[DFT (r2SCAN)] monoclinic Zn4Y3Si2 (C2/m): hyperbolic spectral bandwidth Δ(ħω) = 0.00 eV, mean ε2 over 800–2500 nm (interband only, no Drude term) = 25
[r²SCAN+U] monoclinic MnFe2P3O12 (C2/c): pressure coefficient of the band gap dE_g/dP = 68.4 meV/GPa, calculated band-gap deformation potential dE_g/d ln V = -7.65 eV, calculated derivative of the smallest direct gap with respect to ln V = -7.54 eV, normalized volume derivative of the magnetic moment, (V/M)(dM/dV) = 0.14, bulk modulus −V(∂P/∂V) = 112 GPa
[r²SCAN+U+rVV10] monoclinic C6H12CaCoO12 (C2/c): Co 3d orbital occupancy per atom = 7.2, occupied Co 3d band center relative to the valence band maximum = -1.94 eV, H 1s orbital occupancy per atom = 0.4, occupied H 1s band center relative to the valence band maximum = -6.42 eV, C 2p orbital occupancy per atom = 2.2, occupied C 2p band center relative to the valence band maximum = -5.78 eV
[r²SCAN+rVV10] triclinic C10H4O4Pb (P-1): effective mass of holes at an angle of 17° to [10−1] = 5.7 m_0, effective mass of holes at an angle of 22° to [101] = 7.8 m_0, effective mass of holes at 9° to the ac-plane normal = 28 m_0
[DFT (r2SCAN)] orthorhombic Zn5Au4Y2 (Fmmm): mean atomic volume = 18.8 A^3/atom
[r²SCAN+rVV10] monoclinic In3LaSe6 (P21/m): average Bader volume per La atom = 21.1 Å3, average Bader volume per In atom = 17.4 Å3, average Bader volume per Se atom = 30.4 Å3
[DFT (r2SCAN)] rhombohedral In2Au4ScLa (R-3m): ħω_p = 4.56 eV, root mean square (RMS) electron velocity on the Fermi surface = 5.98 ×10⁵ m/s, ρ_0λ product = 15.3 ×10⁻¹⁶ Ω m², minimum plasma energy ħω_p = 4.39 eV, highest plasma frequency ω_p in any direction = 4.64 eV, ρλ product along the best axis = 15.1 ×10⁻¹⁶ Ω m²
[DFT (r2SCAN)] In3Ga2F9 (R-3c): average Bader volume per In atom = 28.3 Å3, average Bader volume per Ga atom = 6.7 Å3, average Bader volume per F atom = 14.7 Å3
[r²SCAN+U] monoclinic Fe6OF11 (Cm): average partial charge on iron by Bader partitioning = 1.67 e, average partial charge on oxygen by Bader partitioning = -1.22 e, average partial charge on fluorine by Bader partitioning = -0.80 e
[DFT (r2SCAN)] triclinic CuDy2Ge4O12 (P-1): elastic modulus c44 = 45.0 GPa, elastic modulus c55 = 56.8 GPa, elastic modulus c66 = 48.8 GPa, elastic modulus c14 = -10.8 GPa, elastic modulus c15 = -2.3 GPa, elastic modulus c16 = -13.7 GPa
[DFT (r2SCAN)] BaNb4O11 (P6322): density of states effective mass for electrons = 6.3 m_0, CB effective density of states at 300 K = 4e+20 per cm³, energy distance from the lowest conduction band to the next = 0.00 eV, hole effective mass m_h* = 4.5 m_0, hole DOS mass m_dh = 5.2 m_0, effective density of states in the valence band at 300 K = 3e+20 per cm³
[hybrid DFT (HSE06)] triclinic C11H11F5O3S (P-1): calculated E_g (direct) = 3.27 eV, calculated E_gap with SO coupling = 3.27 eV